Sb_Si-Te_Si in elemental silicon (μ_tot(q = +1) = 0 μB, μ_tot(q = 0) = 1 μB) was studied in HSE06 hybrid DFT (remark: it has rearranged away from the named sites; depends on the cell's size), where its mass-weighted displacement ΔQ between the charge states (+1/0) equals 0.80 amu^½ Å and its largest displacement of an atom between the charge states (+1/0) equals 0.06 Å.

S_O in hafnium zirconate (space group Pc, #7) (O site, 2 Hf + 2 Zr neighbours at a mean 2.19 Å, net moment 1 μB at charge +5 and 0 μB at charge +4, metastable form at charge +5) was studied in HISS (remark: it has rearranged away from the named sites; one charge is never the lowest (negative U); an unsure charge correction; a lower structure may be missing), where its mass-weighted displacement ΔQ between the charge states (+5/+4) equals 2.95 amu^½ Å and its largest displacement of an atom between the charge states (+5/+4) equals 0.19 Å.

Y_C in carbon (space group Fd-3m, #227) (μ_tot(q = +2) = 1 μB, μ_tot(q = +1) = 0 μB) was studied in HISS (remark: may be a broken-symmetry spin state; the spin is unsure), where its mass-weighted displacement ΔQ between the charge states (+2/+1) equals 2.40 amu^½ Å and its largest displacement of an atom between the charge states (+2/+1) equals 0.23 Å.

N_O in magnesia (μ_tot(q = +4) = 1 μB, μ_tot(q = +3) = 0 μB) was studied in HISS (remark: it has rearranged away from the named sites; an unsure charge correction), where its mass-weighted displacement ΔQ between the charge states (+4/+3) equals 1.54 amu^½ Å and its largest displacement of an atom between the charge states (+4/+3) equals 0.17 Å.